First-principles data

Crystal, Symmetry, System, Theory, Result
Ru2VZr, "Fm-3m, #225", -, hybrid DFT (HSE06), single-crystal elastic constant C44 67.20 GPa; Voigt-Reuss-Hill Poisson ratio ν_VRH 0.341; polycrystalline longitudinal sound velocity 6.018 km/s; shear sound speed (polycrystalline) 2.959 km/s; Debye temperature derived from elastic moduli 400.5 K
Mg2NiO3, "Immm, #71", uniaxial strain ε = -1% along [100], DFT (PBEsol), theoretical band gap 1.36 eV